DFT results

Within r2SCAN ΔSCF on r2SCAN+rVV10 geometries, a surface Ni atom (bonded to 4 Si, and to In of the adsorbate; 0.1 Å below the adsorbate-free surface's top heavy atom; one of 2 alike) beside reacted InMe3 (split into CH3In (on Ni and Si) and 2 × CH3 (on Si)) on bare NiSi(010), in the setting Pnma, whose b is the shortest axis (coverage 0.89 per nm²) (remark: its lab check passed, but had no case like this; the thin slab distorts; the surface is metastable, as it has a lower form; its calibration, in a metal, may not carry over; other products may be lower) is found to have a Ni 2p3/2 core-level binding energy (CLBE, Fermi-level reference, aligned to one measured peak) of 852.90 eV.
Within r2SCAN ΔSCF on r2SCAN+rVV10 geometries, a surface Ni atom (bonded to 6 Al and 4 Ni, and to P of the adsorbate; level with the adsorbate-free surface's top heavy atom) beside intact adsorbed PH3 on bare NiAl (110) substrate (coverage 1.08 × 10¹⁴ cm⁻²) (remark: its lab check passed, but had no case like this) is found to have a Ni 2p3/2 core-level binding energy (CLBE, Fermi-level reference, aligned to one measured peak) of 853.25 eV, a binding energy offset of the nickel 2p3/2 photoemission peak from the substrate's own peak of 0.38 eV, a Ni 2p3/2 initial-state shift vs. the substrate line of 0.45 eV and a Ni 2p3/2 final-state shift vs. the substrate line of -0.07 eV.